First-principles data

Compound, Case, Theory, Remark, Result
tetragonal (P42/nmc) Hf0.5Zr0.5O2 with Gd on 6.25% of the cation sites and compensating vacancies on 1.56% of the O sites, "stress-free, one quasi-random Hf15Zr15Gd2O63 cell", HSE06 on r2SCAN+rVV10 geometries, not checked against measurements; 4f levels left out, theoretical band gap (counting any defect levels) 5.75 eV
polar Pca2₁ phase of ZrO2 with 3.12 cat.% Ca and compensating vacancies on 1.56% of O sites, "polar-phase (001) in-plane lattice, ε_∥ = +3%, this phase in its lowest-energy epitaxial orientation, single quasirandom Zr31CaO63 supercell", HSE06 on r2SCAN+rVV10 geometries, not checked against measurements, theoretical band gap (counting any defect levels) 5.08 eV
tetragonal (P42/nmc) Hf0.5Zr0.5O2 with Sr on 3.12% of the cation sites and compensating vacancies on 1.56% of the O sites, "stress-free, one quasi-random Zr16Hf15SrO63 cell", PBEsol, "not checked against measurements; the tetragonal cell is distorted, and is tetragonal only on average", theoretical band gap (counting any defect levels) 3.92 eV
"multilayer WS2 (layers: 5, stacking: AbA BaB AcA CbC BcB)", "registry given bottom first, anions in caps", optB86b-vdW, not checked against measurements, theoretical band gap 1.07 eV
antipolar Pbca-HfO2 with 3.12% of the host cations replaced by calcium and 1.56% of the oxygen sites left vacant to compensate, "polar-phase (001) in-plane lattice, ε_∥ = -3%, this phase in its lowest-energy epitaxial orientation, single quasirandom Hf31CaO63 supercell", r2SCAN+rVV10, not checked against measurements, theoretical band gap (counting any defect levels) 4.30 eV
polar orthorhombic (Pca21) HfO2 with Lu on 12.5% of the cation sites and compensating vacancies on 3.12% of the O sites, "stress-free, one quasi-random Hf28Lu4O62 cell", HSE06 on r2SCAN+rVV10 geometries, not checked against measurements, theoretical band gap (counting any defect levels) 5.41 eV
undoped tetragonal ZrO2 (P42/nmc) with charge-uncompensated vacancies on 1.56% of O sites, Zr32O63 cell at its equilibrium lattice parameters, r2SCAN+rVV10, not checked against measurements, theoretical band gap (counting any defect levels) 1.59 eV
"Zn and Hf co-doped wurtzite AlN (8.33% and 8.33% of cation sites, respectively)", "(0001) film, +1% epitaxial strain, one Al40Zn4Hf4N48 SQS supercell", PBEsol, the same calculation in HSE06 missed its lab check, theoretical band gap (counting any defect levels) 2.49 eV